Crystal, Symmetry, System, Method, Remark, Result
WSi2, I4/mmm, "dissolved Pd, rich limits set by the pure elements or spontaneous vacancies, ignoring other compounds", RPBE on r²SCAN geometries, the same calculation in r2SCAN missed its lab check; may not be converged with the cell's size; this route is in doubt, "activation energy for W-vacancy-mediated diffusion at equilibrium under W-rich conditions, referenced to the most stable site 9.44 eV; W-rich equilibrium activation enthalpy of diffusion via V_Si, with its most stable site as the zero of energy 2.09 eV; Si-rich equilibrium activation enthalpy of diffusion via V_W, with its most stable site as the zero of energy 7.97 eV; activation energy for Si-vacancy-mediated diffusion at equilibrium under Si-rich conditions, referenced to the most stable site 3.35 eV"
trigonal W2C, P-31m, "Zr impurity, Δμi ≤ 0 and vacancy E_f ≥ 0 as the only bounds on the rich limits, no limits from other compounds", RPBE on r²SCAN geometries, the same calculation in r2SCAN missed its lab check, "activation energy for W-vacancy-mediated diffusion at equilibrium under W-rich conditions, referenced to the most stable site 4.36 eV; C-rich equilibrium activation enthalpy of diffusion via V_W, with its most stable site as the zero of energy 4.31 eV"